Computed values

[DFT-r2SCAN] Be17 Nb2 [R-3m]: net spin moment = 0.0 Bohr magnetons per atom